Simulation summary

Task: estimate the ωB97M-V//ωB97X-D3(BJ) result for the gas-phase dissociative electron attachment e⁻ + W(CO)5 → W(CO)4⁻ + CO (remark: not checked against measurements).
Answer: E_th (thermochemical, 0 K) -0.03 eV

Task: estimate the r2SCAN-D4//ωB97X-D3(BJ) result for the gas-phase ion-pair formation e⁻ + cyclohexanone → C6H9O⁺ (SMILES O=C1[CH]CCCC1) (rearranged) + H⁻ + e⁻ (remark: not checked against measurements).
Answer: E_th (thermochemical, 0 K) 10.32 eV

Q: What does ωB97M-V//ωB97X-D3(BJ) give for the gas-phase ion-pair formation e⁻ + C6F12O → i-C3F7⁻ + CF3CF2CO⁺ + e⁻ (parent molecule: perfluoro(2-methyl-3-pentanone)) (remark: not checked against measurements)?
A: The E_th (thermochemical, 0 K) is 9.18 eV.

Task: estimate the CCSD(T)//ωB97X-D3(BJ) result for the gas-phase ion-pair formation e⁻ + AlMeBr2 → AlMeBr⁺ + Br⁻ + e⁻ (remark: not checked against measurements).
Answer: E_th (thermochemical, 0 K) 7.97 eV